DFT results

HfMnRhFe in P-42m, no. 111 | r²SCAN | magnetic moment: 1.12 μB/atom
TiCo2PtSi4 in Pm, no. 6 | SevenNet-0 (machine-learned potential) | shear modulus (Hill average): 23.79 GPa | Young's modulus (Hill average): 67.89 GPa | Poisson's ratio (Hill average): 0.427 | longitudinal speed of sound in a polycrystal: 5.086 km/s | transverse speed of sound in a polycrystal: 1.818 km/s | elastic Debye temperature: 257.4 K